Simulation summary

ZrNbBe4 in F-43m was studied in DFT (r2SCAN), where its enthalpy of formation equals -0.14 eV/atom.
cubic LiRuO2 in Fd-3m (non-spin-polarized) was studied in DFT (r2SCAN), where its enthalpy of formation equals -1.36 eV/atom.
LiPb2O2Cl in Cmc21 was studied in r²SCAN+rVV10, where its enthalpy of formation equals -1.52 eV/atom.
Within DFT (r2SCAN), orthorhombic Ca2ScFe2Si3 in Cmcm is found to have an enthalpy of formation of -0.42 eV/atom.
orthorhombic ZrMn2B2C in Cmmm was studied in DFT (PBE), where its enthalpy of formation equals -0.47 eV/atom.
Within DFT (r2SCAN), hexagonal CaRh6As4 in P-6m2 is found to have an enthalpy of formation of -0.72 eV/atom.
double perovskite Ba2YSbO6 was studied in DFT (PBE), where its enthalpy of formation equals -2.66 eV/atom.
tetragonal SrAl2S4 in I-4 was studied in r²SCAN+rVV10, where its enthalpy of formation equals -1.64 eV/atom.
tetragonal Zr4Ag3 in I4/mmm was studied in DFT (r2SCAN), where its enthalpy of formation equals -0.10 eV/atom.
Within DFT (PBE), trigonal Ti3O2N2H in P-3m1 is found to have an enthalpy of formation of -1.95 eV/atom.
Within DFT (r2SCAN), tetragonal ScCdIn2 in P4/mmm is found to have an enthalpy of formation of -0.40 eV/atom.
monoclinic PaHfSe4 in P2/m was studied in DFT (r2SCAN), where its enthalpy of formation equals -1.54 eV/atom.
N2H3I3 in P21/m was studied in r²SCAN+D4, where its enthalpy of formation equals 0.11 eV/atom. Measurements on N2H3I3 (Pnma) find a formation enthalpy of 146 kJ/mol, or 0.189 eV/atom (298 K).
Co3TeCl4 in I212121 was studied in r²SCAN+U, where its enthalpy of formation equals -0.73 eV/atom.
Within r²SCAN+rVV10, Ge2SiO6 in C2 is found to have an enthalpy of formation of -2.21 eV/atom.
cubic Ag3CaMn4O12 in Im-3 was studied in DFT (PBE), where its enthalpy of formation equals -1.29 eV/atom.
monoclinic AlSbOF4 in P2_1 was studied in DFT (r2SCAN), where its enthalpy of formation equals -2.99 eV/atom.
triclinic Sn2TaO2F5 in P-1 (non-spin-polarized) was studied in r²SCAN+rVV10, where its enthalpy of formation equals -2.71 eV/atom.
Hf2(CN2)N2 in C2/m was studied in r²SCAN+rVV10, where its enthalpy of formation equals -1.32 eV/atom.
orthorhombic SiS2 in F222 was studied in r²SCANh, where its enthalpy of formation equals -0.73 eV/atom. Experimentally, SiS2 (Ibam) has a formation enthalpy of -250.6 kJ/mol (298 K).
LuOI in R-3m was studied in r²SCANh, where its enthalpy of formation equals -2.88 eV/atom.
tetragonal PbAl2S4 in I422 was studied in r²SCAN+rVV10, where its enthalpy of formation equals -1.10 eV/atom.
Within r²SCAN+rVV10, orthorhombic PbCdTe2 in P2_12_12_1 is found to have an enthalpy of formation of -0.43 eV/atom.
Within r²SCAN+rVV10, GdPt2Cu3 in R3m is found to have an enthalpy of formation of -0.54 eV/atom.
trigonal Ca2CrSbO6 in P-31c was studied in r²SCAN+U, where its enthalpy of formation equals -2.60 eV/atom.
monoclinic SrFe2F6 in C2/c was studied in r²SCAN+U, where its enthalpy of formation equals -3.06 eV/atom.
trigonal BiGaIrO6 in P312 was studied in DFT (r2SCAN), where its enthalpy of formation equals -1.25 eV/atom.
orthorhombic RbPtIn3Pb in Pmm2 was studied in hybrid DFT (HSE06), where its enthalpy of formation equals -0.22 eV/atom.
orthorhombic MgTiN2 in Pnma was studied in DFT (PBE), where its enthalpy of formation equals -1.28 eV/atom.
Within DFT (r2SCAN), monoclinic ZnTh2TiP2N8 in C2 is found to have an enthalpy of formation of -1.24 eV/atom.
Within DFT (r2SCAN), hexagonal CaNp2B6 in P6/mmm is found to have an enthalpy of formation of -0.35 eV/atom.
Within DFT (r2SCAN), trigonal CaZnOS in P3m1 is found to have an enthalpy of formation of -2.08 eV/atom.